WOCl4 on the bare CoSi2(111) surface, terminated by a complete Si-Co-Si trilayer, molecular adsorbate, areal density 0.91 nm⁻²
functional: vdW-DF2
remark: partly dissociated, with a bond stretched by over 18%; at best metastable, as a reacted form is lower in r2SCAN+rVV10
min. d(W–Si), adsorbate W to surface Si: 2.59 angstrom